Simulation summary

compound  system  functional  remark  ²⁷Al isotropic hyperfine coupling constant [MHz]  axial part b of the aluminum-27 hyperfine interaction (A∥ = A_iso + 2b) [MHz]
aluminium nitride  native Al interstitial, charge 0, spin 1/2, about Cs symmetry, nucleus: Al with 3 N at 1.89 to 1.94 Å and 1 Al at 2.30 Å, with the most spin  r²SCAN on HSE06 geometries  the isotropic part lacks core polarization  169  15.3